Computed values

GGA-PBE gives rhombohedral Os2CdZn4Ga (No. 166) (at 16 GPa) a relative volume variation of -8.776 %.

GGA-PBE gives YAgOS (I-4m2) (at 2 GPa) a relative volume variation of -2.467 %.

GGA-PBE predicts that trigonal Ti4Mo2CN (No. 164) (at 2 GPa) has a relative volume variation of -1.049 %.

r²SCAN gives tetragonal K2ZrWO6 (No. 123) (at 12 GPa) a relative volume variation of -6.001 %.

GGA-PBE predicts that Cu2In5 (I4/mmm) (at 8 GPa) has a relative volume variation of -11.80 %.

GGA-PBEsol gives tetragonal zinc indium telluride (No. 82) (at 1.5 GPa) a relative volume variation of -4.406 %.

GGA-PBE gives delafossite PdCoO2 (at 12 GPa) a relative volume variation of -5.253 %.

GGA-PBE predicts that Zr3Nb2C5 (I4/mmm) (at 5 GPa) has a relative volume variation of -1.904 %.

GGA-PBE gives trigonal lanthanum lutetium oxide (No. 156) (at 8 GPa) a relative volume variation of -5.751 %.

r²SCAN gives rhombohedral Nb5CN4 (No. 166) (at 5 GPa) a relative volume variation of -1.545 %.

r²SCAN predicts that tetragonal Pb2HfTiO6 (No. 123) (at 9 GPa) has a relative volume variation of -4.370 %.

GGA-PBEsol predicts that rhombohedral Si2C3 (No. 160) (at 12 GPa) has a relative volume variation of -5.253 %.

GGA-PBEsol predicts that rhombohedral SnGeCS (No. 160) (at 16 GPa) has a relative volume variation of -16.11 %.

GGA-PBE gives Cu6SeS5 (P3m1) (at 4.5 GPa) a relative volume variation of -5.275 %.

GGA-PBEsol gives YNi2Si2 (I4/mmm) (at 6 GPa) a relative volume variation of -3.663 %.

GGA-PBEsol predicts that tetragonal yttrium niobate (No. 119) (at 8 GPa) has a relative volume variation of -4.449 %.

DFT-LDA predicts that Cu3AsSe4 (I-42m) (at 1.5 GPa) has a relative volume variation of -1.793 %.

GGA-PBEsol gives tetragonal ZrTiPd2Sn2 (No. 115) (at 6 GPa) a relative volume variation of -4.001 %.

GGA-PBEsol gives In4GaAs5 (R3m) (at 4 GPa) a relative volume variation of -5.882 %.

GGA-PBE predicts that hexagonal K5NaSe3 (No. 189) (at 1.5 GPa) has a relative volume variation of -10.50 %.

GGA-PBEsol gives rhombohedral Au6GaAlF12 (No. 166) (at 10 GPa) a relative volume variation of -8.940 %.

PBE+D3(BJ) gives tetragonal Ca2CdSnCl8 (No. 99) (at 3 GPa) a relative volume variation of -8.810 %.

PBE+D3(BJ) predicts that trigonal PtSeTe (No. 156) (at 3 GPa) has a relative volume variation of -3.557 %.

GGA-PBEsol gives rhombohedral VNb3N4 (No. 166) (at 5 GPa) a relative volume variation of -1.450 %.